| compound | symmetry | case | functional | tensile surface stress averaged over directions [N/m] |
|---|---|---|---|---|
| orthorhombic Sr₃V₂H₂O₅ (101) | Immm | terminated by a half layer of Sr over H, Sr and O | r2SCAN | 0.6 |
| Zn5TeSe4 | I-4m2 | (1110) surface, ending in Zn5TeSe4 over Zn5TeSe4 | r2SCAN | 0.4 |
| orthorhombic CsGdSiS₄ (001) | P2₁2₁2₁ | terminated by Cs over S | r2SCAN+rVV10 | 0.1 |
| YTiGe | I4/mmm | (103) surface, ending in half a plane of Ti over Ge | r2SCAN | 0.7 |
| monoclinic Bi₂Si₂O₇ (010) | C2/m | terminated by Bi over 2 O | r2SCAN | 1.5 |
| monoclinic strontium copper iridium oxide (Sr₃CuIrO₆) | C2/c | (111̄) slab, terminated by Sr over Sr and 2 O | r2SCAN | 1.1 |
| Ni5Pt2 | C2/m | (31-1) surface, ending in Ni5Pt2 over Ni5Pt2 | r2SCAN | 2.5 |
| monoclinic titanium selenide (TiSe₃) | P2₁/m | (100) slab, terminated by Se over Se and Ti | r2SCAN+rVV10 | -0.1 |
| trigonal BiGeTe₃ (101̄2) | P3̄1m | terminated by Te over Te, BiGe, Te and Te | r2SCAN+rVV10 | 0.2 |
| monoclinic erbium cobalt silicide (Er₃CoSi₃) | C2/m | (010) slab, terminated by Er₃CoSi₃ over Er₃CoSi₃ | r2SCAN | 1.4 |
| Mn2Ni4GaAl | P4/mmm | (001) surface, ending in half a plane of MnGa over 2 Ni | r2SCAN | 2.2 |
| MAB phase Mn₂AlB₂ (001) | Cmmm | terminated by a half layer of AlB₂ over 2 Mn | r2SCAN | 1.0 |
| BiCuO2 | P21/m | (11-2) surface, ending in BiO over CuO | r2SCAN+rVV10 | -0.4 |
| tetragonal intermetallic MgTaIr₂ (112) | I4/mmm | terminated by MgTaIr₂ over MgTaIr₂ | r2SCAN | 2.9 |
| face-centered cubic Au (110) | - | terminated by a half layer of Au over Au | r2SCAN | 1.7 |
| CuBSe2 | C2/m | (110) surface, ending in half a plane of Cu over Se | r2SCAN | 0.3 |